DFT-r2SCAN predicts that Ce2Co3Ga [#194] has a ΔEf of -0.18 eV/atom.

DFT-r2SCAN predicts that Sn5As6 [#156] (non-spin-polarized) has a ΔEf of 0.01 eV/atom.

r2SCAN+rVV10 gives TlInO2 [#155] a calculated band gap Eg of 2.13 eV.

revTPSS gives Mg3Pt3Au2B [P-62m] a volume per atom of 15.1 Å^3/atom.

DFT-PBEsol gives scandium monogermanide (ScGe) [#63] a magnetic moment of 0.00 Bohr magnetons per atom.

DFT-r2SCAN gives Y2Co3Ni [#166] an elastic shear modulus of 46 GPa and a Young's modulus of 121 GPa.

DFT-r2SCAN predicts that Pa2GeO6 [#2] has a magnetic moment of 0.00 Bohr magnetons per atom.

DFT-r2SCAN gives PrO(NO3) [P-62c] a bulk modulus K of 83 GPa.